Computed values

Ta2VCN2 [Cm] / r2SCAN (remark: doubtful) / Drude plasma energy (mean over directions): 3.573 eV
TaTi2Ge3 [Pmmm] / PBEsol (remark: doubtful) / Drude plasma energy (mean over directions): 5.452 eV
Be5Zn [F-43m] / PBEsol / Drude plasma energy (mean over directions): 4.879 eV / resistivity times mean free path, ρλ (mean over directions): 18.36 10⁻¹⁶ Ω m² / Poisson's ratio (Hill average): 0.156 / longitudinal speed of sound in a polycrystal: 8.742 km/s / transverse speed of sound in a polycrystal: 5.580 km/s / elastic Debye temperature: 881.6 K